1. Ga₂O₃ (amorphous), Ga atom (neighbours O at 1.76, 1.83, 1.86 and 1.90 Å; nearest metal Ga at 2.71 Å; 3.0 Å from the defect) at an O vacancy (charge +2; the missing O was bonded to 3 Ga; nearest metals Ga at 2.1 Å, Ga at 2.4 Å, Ga at 3.0 Å, Ga at 3.2 Å and Ga at 3.5 Å): r2SCAN meta-GGA (remark: not checked against measurements; a learned potential made the glass; the structure isn't a minimum in HSE06; includes a lasting rearrangement of the glass; without the cell's charged background, about 0.2 eV higher per unit of positive charge; with the core hole its sign may differ) initial-state Ga 1s core-level shift (CLS) from the mean Ga binding energy in the defect-free film 0.36 eV, initial-state ΔBE(Ga 1s) vs. the same atom without the defect 0.43 eV
2. TiN(111) capped by 1 ML O in the next-layer N positions, with one in three O bearing H, reaction O-H* + MoCl5 → O-MoCl4* + HCl at a full inhibitor layer of trimethoxy(propyl)silane (bound by Si(nPr)(OMe)3 + H* → SiC5H13O2* + CH4O; 1.8 per nm²), A = 1.62 nm² per cell: optB88-vdW//r2SCAN+rVV10 (remark: not checked against measurements; from a constrained structure, not a true saddle; the adsorbed precursor is ionized, so this holds only at about one per cell) E_a from the adsorbed state 0.96 eV
3. monoclinic hafnium oxide, (V(O) + Hᵢ) complex, most stable configuration of each charge state: HSE06 hybrid DFT (remark: the supercell may bias an open shell's anisotropy; not checked against measurements) variation in defect formation energy with Fermi level at the top of the valence band, charge state -2, isotropic volume change of -1.5% 69 meV, variation in defect formation energy with Fermi level at the top of the valence band, charge state -2, isotropic volume change of +1.5% -30 meV, ΔE_form (-2% biaxial strain, (001) plane, q = -2, E_F at VBM) 330 meV, ΔE_form (+2% biaxial strain, (001) plane, q = -2, E_F at VBM) -283 meV, ΔE^f (q = -2, E_F = E_v, σ ∥ [100], ε = -1%) 108 meV, ΔE^f (q = -2, E_F = E_v, σ ∥ [100], ε = +1%) -103 meV
4. NH on clean CoSi₂(111) with a Si-Co-Si trilayer termination, adsorbed without dissociation, 0.91/nm²: vdW-DF2 (remark: not checked against measurements; a bond of the surface opens) adsorption energy E_ads (negative = exothermic) -3.63 eV